β-Si3N4 (space group P63/m), Fe on Si's site, charge -2, 4 unpaired electrons, no free-carrier scattering, 1e20 defects/cm³ / PBEsol (partly with r²SCAN force constants) + T-matrix and Boltzmann transport (remark: the same calculation in r2SCAN missed its lab check on dopants that give free carriers; the defect's scattering is probably a little low; leaves out scattering by the defect's spin or reorientation; may not be converged in the phonon mesh; this method makes the pure crystal's conductivity far too high; sensitive to a small gap between the defect's levels) / lattice thermal conductivity at 300 K (perpendicular to c) 46.8 W/(m K) / lattice thermal conductivity at 300 K (along c) 81.8 W/(m K)
the reaction CCN* → CN* + C* on Si-terminated CoSi2(111) / harmonic transition-state theory on optB88-vdW//rev-vdW-DF2 (remark: the same calculation in rev-vdW-DF2 missed its lab check on barriers; the surface itself rearranges) / log10 of the backward rate constant in s⁻¹ (300 °C, per site at unit coverages) 8.4
the reaction Ni(dmap)2(g) + 2 SiH3CH3(g) → NiSi2(s) + 2 CH3CHCHN(CH3)CH3(g) + 2 CO(g) + 7 H2(g), dmap: 1-dimethylamino-2-propoxide / rev-vdW-DF2 (remark: this method missed its lab check, putting depositions too far uphill) / electronic reaction energy 3.75 eV / reaction free energy with each gas at 1 bar (200 °C) -2.68 eV / reaction free energy with each gas at 1 bar (300 °C) -3.79 eV / reaction free energy with each gas at 1 bar (400 °C) -4.91 eV
alpha-quartz SiO2 (space group P3221), Mg on Si's site next to a vacancy of O, charge 0, atom: O with 3 Si at 1.77 to 1.82 Å, 1.8 Å from the defect / HSE06 ΔSCF on r²SCAN geometries (remark: such values missed their lab check; an unsure alignment) / core-level O 1s binding-energy shift (relative to the perfect crystal) 2.53 eV
Y,Si-codoped polar orthorhombic (Pca2_1) ZrO$_{2}$ with Y on 12.5% and Si on 6.25% of the cation sites and compensating vacancies on 3.12% of the O sites, fully relaxed Zr$_{26}$Y$_{4}$Si$_{2}$O$_{62}$ supercell, one special quasi-random structure / r²SCAN+rVV10 / volume per cation site 34.21 Å³ / mean polar displacement of the anions from their fluorite sites 0.230 Å
a-InZnO (In:Zn = 1:3), O atom (bonded to 3 In and 1 Zn; 3.45 Å from the defect) at an O vacancy (charge 0; the missing O was bonded to 2 In and 2 Zn; nearest metals Zn at 1.5 Å, In at 1.9 Å, In at 2.4 Å, Zn at 2.6 Å and Zn at 3.0 Å) / r²SCAN (remark: such values missed their lab check; a learned potential made the glass; it may ionize in a larger cell; includes a lasting rearrangement of the glass) / quadrupole coupling C_Q of ¹⁷O 1.74 MHz / field-gradient asymmetry η 0.70
amorphous Al2O3 with 7.2 OH per nm², trimethylgallium adsorbed on a full inhibitor layer of (dimethylamino)trimethylsilane (bound by SiMe3(NMe2) + H* → SiC3H9* + C2H7N; 2.7 per nm²), 1.11 nm² cell / r²SCAN+rVV10 (remark: one patch of a glass that a learned potential made; the slab has a lower form) / shortest distance from the molecule's Ga to an inhibitor's H 2.69 Å / height of the precursor's Ga above the undisturbed layer's top heavy atom 0.3 Å / net Bader charge of the adsorbed molecule 0.01 e
low-density amorphous InGaZnO$_{4}$ (5.53 g/cm³) with an O vacancy, realization no. 6 of the 168-atom cell, electron chemical potential at the CBM, atomic reference ½O$_{2}$ / HSE (remark: a learned potential made the glass; not checked against measurements; corrected for the glass's own relaxation) / formation energy at the most stable site (charge +2) 2.43 eV
Co(0001) (clean surface), ordered monolayer of the sulfonic acid C12H26O3S (R-SO3H → RSO3* + ½ H2, R = dodecyl) / rev-vdW-DF2 (remark: this kind of calculation missed its lab check) / packing density with the lowest energy per molecule (out of 3.17, 3.81 and 4.76) 4.76 molecules/nm²
reaction Al(N(CH3)2)* → Al* + N(CH3)2* on Al-terminated γ-TiAl(110) / rev-vdW-DF2 / Al-N distance in the transition state (breaking bond) 3.49 Å / magnitude of the transition state's imaginary frequency (rigid slab) 52 cm-1 / net Bader charge on the adsorbate in the transition state -1.08 e / zero-point correction to the forward barrier -0.06 eV
SiN(C(CH3)(NCH3))(CH3) adsorbed on Si-terminated MnP-type RhSi(011) (axes b < a < c) / r²SCAN+rVV10//rev-vdW-DF2 (remark: the same calculation in rev-vdW-DF2 missed its lab check) / formation energy (against CH4(g), NH3(g), SiH4(g) and H2(g)) 2.40 eV
ferroelectric orthorhombic ZrO$_{2}$, nitrogen interstitial / DD-RSH-CAM / distance from the N atom to its nearest neighbour, O (charge +3) 1.38 Å / distance from the N atom to its nearest neighbour, O (charge +1) 1.38 Å / distance from the N atom to its nearest neighbour, O (charge 0) 1.31 Å / distance from the N atom to its nearest neighbour, O (charge -1) 1.43 Å / distance from the N atom to its nearest neighbour, Zr (charge -3) 2.04 Å
surface reaction MoOI$_{4}$_ads → MoOI$_{3}$_ads + I_ads on single-crystal Mo(321) / harmonic transition-state theory on optB88-vdW//rev-vdW-DF2 (remark: the same calculation in rev-vdW-DF2 missed its lab check on barriers; a pose with a barely broken bond is lower) / log10 of the backward rate constant in s⁻¹ (300 °C, per site at unit coverages) -4.5
bare (0001) face of ruthenium, methoxo(methyl)bis(methylcyclopentadienyl)hafnium adsorbed on a full inhibitor layer of acetylacetone (enol) (bound by Hacac → C5H7O2* + ½ H2; 2.5 per nm²), less one molecule per cell,, 1.57 nm² supercell, gas pressure 10 Pa / transition-state theory on optB88-vdW//r²SCAN+rVV10 (remark: not checked against measurements; with estimated vibrations) / log10 of the equilibrium fractional coverage by the intact molecule, ignoring reactions (250 °C) -3.6
cleavage of chlorine from surface-bound Al(CH$_{3}$)Cl$_{2}$, with Al(CH$_{3}$)Cl and Cl both staying adsorbed, on Al$_{3}$Ta(110) terminated by aluminum / RPBE//rev-vdW-DF2 (remark: this method puts whole depositions too far uphill) / reaction energy (each species adsorbed separately) 0.38 eV
amorphous In-Ga-Zn oxide (In:Ga:Zn = 5:1:6), O atom (bonded to 1 In, 1 Ga and 2 Zn at 1.92 to 2.15 Å), defect-free, quenched sample 2 / LAK on r²SCAN geometries (remark: such values missed their lab check; a learned potential made the glass) / quadrupole coupling C_Q of ¹⁷O -1.94 MHz
a-TiO$_{2}$ with a surface OH coverage of 4.1 per nm², reaction Ru(tmm)(CO)3 → Ru(tmm)(CO)2* + CO (Ru(tmm)(CO)3 = tricarbonyl(trimethylenemethane)ruthenium) at a full inhibitor layer of acetic acid (bound by AcOH + OH* → C2H3O2* + H2O; 4.1 per nm²), 1.46 nm² supercell, gas pressure 10 Pa / transition-state theory on rev-vdW-DF2//r²SCAN+rVV10 (remark: not checked against measurements; an unconfirmed saddle; one patch of a glass that a learned potential made; with estimated vibrations) / log10 of the net rate per site in s⁻¹, ignoring competing reactions (150 °C) -16.7 / log10 of the net rate per site in s⁻¹, ignoring competing reactions (250 °C) -13.7 / log10 of the net rate per site in s⁻¹, ignoring competing reactions (350 °C) -11.6
Li + Re system (two neutral atoms in free space), lowest-lying state found, unrestricted orbitals / scalar-relativistic CCSD(T) (remark: unlike r2SCAN's) / net number of unpaired spins (0.9 Å apart) 2 / net number of unpaired spins (1 Å apart) 2
AlN (wurtzite), Lu content 25% of cation sites, fully relaxed Al$_{36}$Lu$_{12}$N$_{48}$ supercell, one special quasi-random structure / GGA-PBEsol (remark: not checked against measurements) / lattice constant a 3.265 Å / lattice constant c 5.074 Å
atomic F on the mixed Al/Rh-terminated RhAl(110) surface / detailed balance with unit sticking on RPBE//rev-vdW-DF2 (remark: the same calculation in rev-vdW-DF2 missed its lab check on binding energies) / log10 of the desorption rate constant in s⁻¹ (200 °C) -31.4 / log10 of the desorption rate constant in s⁻¹ (300 °C) -23.5 / log10 of the desorption rate constant in s⁻¹ (400 °C) -17.9
fluorite CaF$_{2}$, lanthanum-on-calcium substitution, lowest-energy configuration for each charge state / r²SCAN (remark: the supercell may bias an open shell's anisotropy; not checked against measurements) / lowest principal value of the elastic dipole (positive if it expands the crystal) (charge 0) 5.7 eV / middle principal value of the elastic dipole (positive if it expands the crystal) (charge 0) 8.2 eV / highest principal value of the elastic dipole (positive if it expands the crystal) (charge 0) 8.2 eV
YNiGe (space group Pnma), r2SCAN structure, axes b < a < c / r²SCAN+SOC + Boltzmann transport with a constant relaxation time (remark: the same calculation in r2SCAN missed its lab check on Hall coefficients for a constant mean free path) / ordinary weak-field Hall coefficient at 295 K (negative if electron-like) (field along a) 6.34 ×10⁻¹⁰ m³/C / ordinary weak-field Hall coefficient at 295 K (negative if electron-like) (field along b) 0.303 ×10⁻¹⁰ m³/C / ordinary weak-field Hall coefficient at 295 K (negative if electron-like) (field along c) 3.57 ×10⁻¹⁰ m³/C / ordinary weak-field Hall coefficient at 295 K (negative if electron-like) (averaged over directions) 3.40 ×10⁻¹⁰ m³/C
gas-phase dissociation Ti(NEt2)2⁺ (rearranged) → Ti(NEt2)⁺ (rearranged) + NEt2 / ωB97M-V//ωB97X-D3(BJ) (remark: not checked against measurements) / dissociation energy at 0 K 3.79 eV
gas-phase dissociative ionization e⁻ + Ru(allyl)I(CO) → Ru(allyl)(CO) + I⁺ + 2 e⁻ / PBE0-D3(BJ)//ωB97X-D3(BJ) (remark: not checked against measurements; includes a large, rough spin-orbit shift) / thermochemical threshold energy at 0 K 13.28 eV
3R-MoS$_{2}$, lanthanum-on-molybdenum substitution / HSE / distance from the La atom to its nearest neighbour, S (charge -3) 2.69 Å / displacement of the La atom from the lattice site (charge -3) 0.05 Å
adsorbate-free Al (111) facet, surface Al atom (bonded to 6 Al, and to C of the adsorbate; 0.6 Å above the adsorbate-free surface's top heavy atom) beside reacted InMe3 (split into C2H6In (on Al) and CH3 (on Al)), areal coverage of 0.91 per square nanometer / RPBE ΔSCF on r²SCAN+rVV10 geometries (remark: its lab check passed, but had no case like this; other products may be lower) / core-level Al 2p3/2 binding energy (from the Fermi level, calibrated to one measured line) 72.60 eV / core-level Al 2p3/2 binding-energy shift (relative to the substrate's own line) -0.04 eV
orthorhombic antipolar ZrO$_{2}$ (space group No. 61, Pbca) containing tin on 37.5% of its cation sites, fully relaxed Zr$_{20}$Sn$_{12}$O$_{64}$ supercell, one special quasi-random structure / r²SCAN+rVV10 (remark: not checked against measurements; the monoclinic phase is strongly distorted) / energy relative to the monoclinic phase 48.7 meV per formula unit
amorphous phase of In-Ga-Zn-O with 4:2:3 cation stoichiometry, O atom (bonded to 1 In and 2 Zn; 3.65 Å from the defect) at an O vacancy holding one H (charge -1; as H on metal; the missing O was bonded to 3 In and 1 Zn; nearest metals In at 2.2 Å, In at 2.2 Å, Zn at 2.3 Å, In at 2.3 Å and Ga at 3.2 Å) / HSE06 on r²SCAN geometries (remark: such values missed their lab check; a learned potential made the glass; it may ionize in a larger cell; metals trap two of the electrons, and in HSE06 such forms are almost never as stable as charge +1) / quadrupole coupling C_Q of ¹⁷O 4.23 MHz
β-Ga$_{2}$O$_{3}$, carbon-on-oxygen substitution, charge 0, at a 3-fold site of O, Cs symmetry, atom: the defect's C, with 1 O and 3 Ga as neighbours / r²SCAN / on-site force constant (stiffest axis, with all other atoms held) 27.6 eV/Å² / on-site force constant (middle axis, with all other atoms held) 25.2 eV/Å² / on-site force constant (softest axis, with all other atoms held) 14.1 eV/Å²
gas-phase protolysis WOCl4 + (CH3)3CNH2 → WO((CH3)3CNH)Cl3 + HCl / PW6B95-D3(BJ)//ωB97X-D3(BJ) (remark: the same calculation in ωB97M-V missed its lab check on activation energies) / activation enthalpy at 298 K (from separated reactants, singlet path) 24.3 kJ/mol
CH$_{3}$N(CH$_{3}$)CHC(CH$_{3}$)(O)O(ads) on Cu(111) / rev-vdW-DF2 / shortest bond from adsorbate O to surface Cu 2.00 Å / longest C-N bond length within the adsorbate 1.46 Å / longest C-C bond length within the adsorbate 1.54 Å / C-O bond length within the adsorbate 1.41 Å
gas-phase reaction CoCl(CO)4 → CoCl(CO)3 + CO / r²SCAN-D4//PBE0-D3(BJ) (remark: this method missed its lab check; a ground state's spin is unsure) / bond dissociation enthalpy at 298 K 67.6 kJ/mol